one Hf atom on free-standing monolayer 1T-PtSe2 with one Pt vacancy (where it lands from above) was studied in r²SCAN+rVV10 (remark: this method missed its lab check; the atom pulls one of the sheet's from its place), where its z coordinate relative to the sheet's mid-plane equals 0.12 Å. Within r²SCAN+rVV10, Mo single atom + 21.8° 5/7 tilt GB (N-N bonds) in free-standing h-BN monolayer (adsorption geometry, approach from the underside) (remark: this method missed its lab check) is found to have a z coordinate relative to the sheet's mid-plane of -2.92 Å. single Bi atom on suspended single-layer 1H-NbS2 with one V_S in the top face (adsorption geometry, approach from the underside) was studied in rev-vdW-DF2 (remark: the same calculation in r2SCAN+rVV10 missed its lab check), where its z coordinate relative to the sheet's mid-plane equals -3.14 Å. Within r²SCAN+rVV10, Ni single atom + 21.8° 5/7 tilt GB (B-B bonds) in free-standing h-BN monolayer (adsorption geometry, approach from the underside) (remark: this method missed its lab check) is found to have a z coordinate relative to the sheet's mid-plane of -1.34 Å. Within rev-vdW-DF2, single Hf atom on suspended single-layer 1H-TaS2 with one V_S in the top face (deposited from above, final relaxed position) (remark: the same calculation in r2SCAN+rVV10 missed its lab check) is found to have a z coordinate relative to the sheet's mid-plane of 2.18 Å. Within r²SCAN+rVV10, one Ir atom on a substrate-free GaSe single layer with an isolated Se vacancy in the uppermost Se plane (adsorption geometry, approach from the underside) (remark: this method missed its lab check) is found to have a z coordinate relative to the sheet's mid-plane of -3.85 Å. Within r²SCAN+rVV10, one Ru atom on suspended single-layer 1H-WS2 with a pair of neighbouring V_S in the upper face (adsorption geometry, approach from the underside) (remark: this method missed its lab check) is found to have a z coordinate relative to the sheet's mid-plane of -2.75 Å. single Ir atom on suspended single-layer 1H-MoTe2 with one V_Te in the top face (deposited from above, final relaxed position) was studied in r²SCAN+rVV10 (remark: this method missed its lab check), where its z coordinate relative to the sheet's mid-plane equals 1.22 Å. one W atom on free-standing monolayer 1H-MoSe2 with O in place of one Se of the upper face (at the transition state for passing through) was studied in r²SCAN+rVV10 (remark: the top is a crossing of two electronic states), where its z coordinate relative to the sheet's mid-plane equals -2.95 Å, its QB(W) equals 0.70 e, its atomic moment of tungsten by Hirshfeld analysis equals 2.85 μ_B, its net magnetic moment (spin) equals 4 μ_B, its shortest W-Se distance equals 2.37 Å and its shortest W-Mo distance equals 2.95 Å. Within r²SCAN+rVV10, single Bi atom on suspended single-layer 1H-MoSe2 with one V_Se in the top face (deposited from above, final relaxed position) (remark: this method missed its lab check) is found to have a z coordinate relative to the sheet's mid-plane of 2.12 Å. one Mo atom adsorbed on a freestanding 1H-MoS2 monolayer bearing one upper-surface V_S, at 6% biaxial tension (deposited from above, final relaxed position) was studied in r²SCAN+rVV10 (remark: this method missed its lab check), where its z coordinate relative to the sheet's mid-plane equals 1.73 Å. Within r²SCAN+rVV10, 1T-PtS2 monolayer, free-standing, with one top-side S point vacancy and one Pd atom (at the highest point of the minimum-energy path through the sheet) is found to have a z coordinate relative to the sheet's mid-plane of 1.18 Å, a QB(Pd) of 0.19 e, an atomic moment of palladium by Hirshfeld analysis of 0.00 μ_B, a net magnetic moment (spin) of 0 μ_B, a shortest Pd-Pt distance of 2.54 Å and a deformation energy of the sheet of 3.29 eV. one Ir atom on free-standing monolayer 1H-WS2 with two neighbouring S vacancies in the upper face (where it lands from above) was studied in r²SCAN+rVV10 (remark: this method missed its lab check), where its z coordinate relative to the sheet's mid-plane equals 1.75 Å. one W atom adsorbed on a freestanding 1H-MoS2 monolayer bearing one upper-surface V_S, at 4% biaxial tension (at the highest point of the minimum-energy path through the sheet) was studied in r²SCAN+rVV10, where its z coordinate relative to the sheet's mid-plane equals -1.41 Å, its QB(W) equals 0.98 e, its atomic moment of tungsten by Hirshfeld analysis equals 0.16 μ_B, its net magnetic moment (spin) equals 0 μ_B, its shortest W-S distance equals 2.26 Å and its shortest W-Mo distance equals 2.44 Å. one Fe atom on a substrate-free GaS single layer with an isolated S vacancy in the uppermost S plane (deposited from above, final relaxed position) was studied in r²SCAN+rVV10 (remark: this method missed its lab check), where its z coordinate relative to the sheet's mid-plane equals 2.63 Å. single Ca atom on suspended single-layer 1H-MoS2 with one V_S in the top face (adsorption geometry, approach from the underside) was studied in r²SCAN+rVV10 (remark: this method missed its lab check), where its z coordinate relative to the sheet's mid-plane equals -3.26 Å. Within r²SCAN+rVV10, one Ir atom on a substrate-free GaS single layer with an isolated S vacancy in the uppermost S plane (at the global energy minimum) is found to have a z coordinate relative to the sheet's mid-plane of 0.62 Å, a QB(Ir) of -1.28 e, an atomic moment of iridium by Hirshfeld analysis of 0.39 μ_B, a net magnetic moment (spin) of 1 μ_B and a shortest Ir-Ga distance of 2.35 Å. Within r²SCAN+rVV10, Cr single atom on suspended monolayer h-BN with a single V_N defect (adsorption geometry, approach from the underside) (remark: this method missed its lab check) is found to have a z coordinate relative to the sheet's mid-plane of -1.61 Å. Within r²SCAN+rVV10, 1T-ZrS2 monolayer, free-standing, with one top-side S point vacancy and one In atom (adsorption geometry, approach from the underside) (remark: this method missed its lab check) is found to have a z coordinate relative to the sheet's mid-plane of -3.40 Å. Within r²SCAN+rVV10, lone vanadium atom on a free-standing one-layer InSe membrane with one missing Se atom in the top face (at the global energy minimum) is found to have a z coordinate relative to the sheet's mid-plane of -0.10 Å, a QB(V) of 0.66 e, an atomic moment of vanadium by Hirshfeld analysis of 2.62 μ_B, a net magnetic moment (spin) of 3 μ_B, a shortest V-Se distance of 2.64 Å and a shortest V-In distance of 2.66 Å. single Co atom on freestanding monolayer 1H-WS2 with an O_S substitutional defect in the upper face (deposited from above, final relaxed position) was studied in r²SCAN+rVV10 (remark: this method missed its lab check), where its z coordinate relative to the sheet's mid-plane equals 2.42 Å. one Al atom on suspended single-layer 1H-WS2 with a pair of neighbouring V_S in the upper face (at the highest point of the minimum-energy path through the sheet) was studied in r²SCAN+rVV10, where its z coordinate relative to the sheet's mid-plane equals -0.05 Å, its QB(Al) equals 1.89 e, its atomic moment of aluminum by Hirshfeld analysis equals 0.03 μ_B, its net magnetic moment (spin) equals 1 μ_B, its shortest Al-S distance equals 2.24 Å and its shortest Al-W distance equals 2.40 Å. Within rev-vdW-DF2, single Ni atom on suspended single-layer 1H-TaS2 with one V_S in the top face (deposited from above, final relaxed position) (remark: the same calculation in r2SCAN+rVV10 missed its lab check) is found to have a z coordinate relative to the sheet's mid-plane of 1.52 Å. Within r²SCAN+rVV10, one In atom on a free-standing 1H-WSe2 sheet with a WSe3 vacancy complex cut from the top side, three Se neighbours of the missing W being absent (deposited from above, final relaxed position) (remark: this method missed its lab check) is found to have a z coordinate relative to the sheet's mid-plane of 2.68 Å.